Simulation summary

an O vacancy near the interface of HfO2 on SiO2 on Si(001) (interface 3, second contact of SiO2 with HfO2, 0.1 Å into a-SiO2, site coordinated by 3 Hf) was studied in r2SCAN meta-GGA (remark: one site in one model; shallow levels aren't counted), where its stable charge with the Fermi level at the VBM of Si equals 1 e and its stable charge with the Fermi level at the CBM of Si equals 0.00 e.
a Si dangling bond (backed by three Si) with B in place of the Si near the interface of nitrided SiO2 on Si(001) (1.4 Å into the Si from interface 1) was studied in TASK (remark: one site in one model; shallow levels aren't counted), where its stable charge with the Fermi level at the VBM of Si equals 0.00 e and its stable charge with the Fermi level at the CBM of Si equals -1 e.
Within r2SCAN meta-GGA, a near-interface Si2O≡Si• center with added S in HfO2/Si(001) (distance from interface 1 0.5 Å, within Si, upper (001) face adjoining HfO2) (remark: one site in one model; shallow levels aren't counted; a lower structure may be missing; the passivant also bonds to other atoms; the defect moves or rebonds away from this site) is found to have a stable charge with the Fermi level at the VBM of Si of 1 e and a stable charge with the Fermi level at the CBM of Si of -1 e.
Within HISS, a Si dangling bond (backed by three Si, a centre of the Pb family) with B in place of the Si near the interface of Si4O5N2 on Si(001) (0.9 Å into the Si from interface 1) (remark: one site in one model; shallow levels aren't counted) is found to have a stable charge with the Fermi level at the VBM of Si of 0.00 e and a stable charge with the Fermi level at the CBM of Si of -1 e.